Calculated properties

ScCu5 (P6/mmm) was studied in PET-MAD-S 1.6 (machine-learned potential), where its Voigt–Reuss–Hill shear modulus equals 54.32 GPa, its VRH Young's modulus equals 140.5 GPa, its elastic stiffness constant C11 equals 183.6 GPa, its elastic stiffness constant C12 equals 78.05 GPa, its elastic stiffness constant C13 equals 71.72 GPa and its elastic stiffness constant C33 equals 211.6 GPa.